DFT results

CCSD(T)//ωB97X-D3(BJ) predicts that the gas-phase dissociative electron attachment e⁻ + WOS → WS⁻ + O (remark: not checked against measurements; some of this molecule's thresholds have a large triples correction; a ground state's spin is unsure) has a thermochemical threshold energy at 0 K of 5.43 eV.
ωB97M-V//ωB97X-D3(BJ) gives the gas-phase dissociative electron attachment e⁻ + SbCl2(OEt) → SbCl(OEt)⁻ + Cl (remark: not checked against measurements) a thermochemical threshold energy at 0 K of 2.01 eV.
r2SCAN-D4//ωB97X-D3(BJ) gives e + SbO(OH)2 → O + Sb(OH)2+ + 2e (dissociative ionization, gas phase) (remark: not checked against measurements) a thermochemical threshold energy at 0 K of 10.84 eV.
ωB97M-V//ωB97X-D3(BJ) gives H⁻ production by DEA to gas-phase PdH2 with PdH as the neutral fragment (remark: not checked against measurements; a species has a lower, rearranged form) a thermochemical threshold energy at 0 K of 0.32 eV.
ωB97M-V//ωB97X-D3(BJ) gives the gas-phase electron-impact dissociative ionization P(CF3)2 + e⁻ → P(CF3)⁺ (rearranged) + CF3 + 2e⁻ (remark: not checked against measurements) a thermochemical threshold energy at 0 K of 10.85 eV.
ωB97M-V//ωB97X-D3(BJ) gives the dissociative attachment process e + TeO2F → F + TeO2⁻ in the gas phase (remark: not checked against measurements) a thermochemical threshold energy at 0 K of 0.27 eV.
B2GP-PLYP-D3(BJ)//ωB97X-D3(BJ) gives F⁻ production by DEA to gas-phase C2F5 with CF3CF as the neutral fragment (parent molecule: pentafluoroethyl radical) (remark: not checked against measurements) a thermochemical threshold energy at 0 K of 1.47 eV.
PBE0-D3(BJ)//ωB97X-D3(BJ) gives the gas-phase dissociative ionization e⁻ + BMe(NEtMe) → BMe⁺ + NEtMe + 2 e⁻ (remark: not checked against measurements) a thermochemical threshold energy at 0 K of 12.83 eV.